DFT results

Crystal	Symmetry	System	Theory	Result
In<sub>3</sub>P<sub>2</sub>As	I-4m2	-	MACE-MPA-0 (machine-learned potential)	elastic constant C44 35.62 GPa; Poisson's ratio (Hill average) 0.320; Vickers hardness (empirical estimate) 3.948 GPa; longitudinal speed of sound in a polycrystal 4.524 km/s; transverse speed of sound in a polycrystal 2.328 km/s; elastic Debye temperature 256.8 K
copper zinc oxide (CuZn<sub>5</sub>O<sub>6</sub>)	P3m1	-	SevenNet-0 (machine-learned potential)	elastic constant C44 29.62 GPa
NbSi<sub>6</sub>C<sub>7</sub>	R3m	-	MACE-MPA-0 (machine-learned potential)	elastic constant C44 108.9 GPa; Poisson's ratio (Hill average) 0.239; longitudinal speed of sound in a polycrystal 10.10 km/s; transverse speed of sound in a polycrystal 5.915 km/s; elastic Debye temperature 874.3 K
ordered Ga<sub>0.5</sub>Al<sub>0.5</sub>P	P3m1	on the lattice of GaAlAs2	PET-MAD-S 1.6 (machine-learned potential)	elastic constant C44 38.13 GPa; Poisson's ratio (Hill average) 0.160; longitudinal speed of sound in a polycrystal 6.183 km/s; transverse speed of sound in a polycrystal 3.934 km/s; elastic Debye temperature 453.5 K